Calculated properties

At the HSE06 level, W substituting for Ga, with H added, near the a-HfO2/a-InGaZnO4 interface (d_int = 1.4 Å (in a-InGaZnO4, from interface #1)) (remark: one site in one model) shows a net spin moment (charge state 0) of 2 μB and a largest Hirshfeld spin of one atom, on W (charge state 0) of 1.54 μB.
According to HSE06, a regular C-C bond with added NH near the interface of SiO2 on the polar faces of 4H-SiC (model 4) (1.1 Å into the 4H-SiC from interface 1, the Si face, (0001), of 4H-SiC against SiO2) (remark: one site in one model; the defect moves or rebonds away from this site; its depth differs with its charge) has a net spin moment (charge state +1) of 1 μB and a largest Hirshfeld spin of one atom, on C (charge state +1) of 0.57 μB.
At the HSE06+D3(BJ) level, interstitial hydrogen close to the interface of a-SiO2 on 1L MoS2 (d = 5.1 Å from interface 2 into a-SiO2, bonding: 1 O (q = +1), 1 Si (q = -1)) (remark: one site in one model) shows a net spin moment (charge state 0) of 1 μB, an intrinsic atomic orbital (IAO) charge of the H atom (charge state 0) of 0.01 e and a largest Hirshfeld spin of one atom, on H (charge state 0) of 0.81 μB.
At the HSE06 level, a vacant N site with F introduced at the defect near the boundary between Si2N2O and (001)-oriented Si (d_int = 0.2 Å (in Si, from interface #1)) (remark: one site in one model) shows a net spin moment (charge state +1) of 1 μB, a length of the F atom's shortest bond, to Si (charge state +1) of 1.650 Å, an intrinsic atomic orbital (IAO) charge of the F atom (charge state +1) of -0.49 e and a largest Hirshfeld spin of one atom, on Si (charge state +1) of 0.42 μB.
According to HSE06, an N vacancy with added 2 H near the interface of Si3N4 on the polar faces of GaN (6.0 Å into the GaN from interface 2, the N face, (000-1), of GaN against Si3N4) (remark: one site in one model) has a net spin moment (charge state -1) of 0.00 μB.
According to HSE06, an As dangling bond backed by one each of As, Ga and In, with a NH2 group added, near the interface of Al2O3 on As-terminated In0.5Ga0.5As(001) (in the In0.5Ga0.5As layer, 1.3 Å from its lower arsenic-terminated (001) boundary with Al2O3 (interface 2)) (remark: one site in one model; the passivant also bonds to other atoms; its depth differs with its charge) has a net spin moment (charge state 0) of 0.00 μB.
At the HSE06 level, a single As vacancy near where HfO2 meets the Ga-terminated (001) face of GaAs (4.7 Å into the GaAs from interface 1, the upper cation-terminated (001) face of GaAs against HfO2, site bonded to 4 Ga) (remark: one site in one model) shows a net spin moment (charge state +2) of 1 μB, a shortest distance across the vacancy, Ga-Ga (charge state +2) of 4.26 Å and a largest Hirshfeld spin of one atom, on Ga (charge state +2) of 0.32 μB.
At the HSE06 level, a Ge vacancy near the interface of HfO2/SiO2 on Si0.75Ge0.25(001) strained in-plane to Si (at 7.3 Å into Si0.75Ge0.25 off interface 4, the Si0.75Ge0.25 (001) lower face bordering SiO2, with bonds to 1 Ge and 3 Si) (remark: one site in one model; the defect moves or rebonds away from this site) shows a net spin moment (charge state 0) of 0.00 μB and a shortest distance across the vacancy, Si-Si (charge state 0) of 2.41 Å.
According to r2SCAN+rVV10, one H2 molecule on free-standing pristine monolayer 1H-WSe2 (in its physisorption well) has a net spin moment of 0.00 μB.
According to HSE06, the Fe interstitial near the SiO2/Si(001) interface (model 2) (1.5 Å from interface 1 into the Si, q = +2: bonded to 4 O, q = -2: bonded to 6 Si) (remark: one site in one model) has a net spin moment (charge state -1) of 1 μB, a length of the Fe atom's shortest bond, to Si (charge state -1) of 2.199 Å, an intrinsic atomic orbital (IAO) charge of the Fe atom (charge state -1) of 0.18 e and a largest Hirshfeld spin of one atom, on Fe (charge state -1) of 1.36 μB.
According to HSE06, Ni_Mo–H_ad complex in free-standing monolayer 2H-MoS2 (remark: the spin is unsure; may be a broken-symmetry spin state; such sites, shapes and spins missed their lab check) has a net spin moment (charge +1) of 0.0 μB.
According to HSE06, an O vacancy near the SiO2/Al0.25Ga0.75N interface, polar faces of Al0.25Ga0.75N (Al0.25Ga0.75N(0001) metal face/a-SiO2 interface 1, 5.6 Å into the SiO2, at a site bonded to 2 Si) (remark: one site in one model) has a net spin moment (charge state +1) of 1 μB, a shortest distance across the vacancy, Si-Si (charge state +1) of 5.11 Å and a largest Hirshfeld spin of one atom, on Si (charge state +1) of 0.67 μB.
At the HSE06 level, a Si vacancy with added H near the interface of pseudomorphic Si0.75Ge0.25 on Si(001) (d_int = 3.4 Å (in Si, from interface #1)) (remark: one site in one model) shows a net spin moment (charge state -2) of 1 μB, a length of the H atom's shortest bond, to Si (charge state -2) of 1.489 Å, an intrinsic atomic orbital (IAO) charge of the H atom (charge state -2) of -0.06 e and a largest Hirshfeld spin of one atom, on Si (charge state -2) of 0.23 μB.
According to HSE06, interstitial O near the interface of amorphous HfO2 on amorphous SiO2 (5.3 Å into the amorphous HfO2 from interface 1, bonded to 2 O at charge +2, bonded to 3 Hf at charge -2) (remark: one site in one model; the defect moves or rebonds away from this site) has a net spin moment (charge state 0) of 0.00 μB, a length of the O atom's shortest bond, to Hf (charge state 0) of 2.072 Å and an intrinsic atomic orbital (IAO) charge of the O atom (charge state 0) of -0.80 e.
At the HSE06 level, Fe interstitial within a freestanding 1T-PtSe2 monolayer (remark: the spin is unsure; such sites, shapes and spins missed their lab check) shows a net spin moment (charge 0) of 6 μB.
At the HSE06 level, a Si vacancy decorated with 3 H atoms near the interface of Si4O5N2 on Si(001) (d_int = 3.4 Å (in Si, from interface #1)) (remark: one site in one model) shows a net spin moment (charge state 0) of 1 μB and a largest Hirshfeld spin of one atom, on Si (charge state 0) of 0.52 μB.
At the HSE06 level, a Si dangling bond (backed by three O) with added S near the interface of SiO2 on Si0.75Ge0.25(001) strained to Si (d_int = 3.6 Å (in a-SiO2, from interface #2)) (remark: one site in one model) shows a net spin moment (charge state 0) of 1 μB, a length of the S atom's shortest bond, to Si (charge state 0) of 2.113 Å, an intrinsic atomic orbital (IAO) charge of the S atom (charge state 0) of -0.22 e and a largest Hirshfeld spin of one atom, on S (charge state 0) of 0.87 μB.
According to HSE06, O vacancy with added S near the amorphous Al2O3/amorphous InGaZnO4 interface (d_int = 5.1 Å (in a-Al2O3, from interface #1)) (remark: one site in one model; the passivant doesn't stay bonded at the defect; the defect moves or rebonds away from this site) has a net spin moment (charge state +5) of 1 μB, a length of the S atom's shortest bond, to O (charge state +5) of 1.571 Å, an intrinsic atomic orbital (IAO) charge of the S atom (charge state +5) of 1.30 e and a largest Hirshfeld spin of one atom, on S (charge state +5) of 0.52 μB.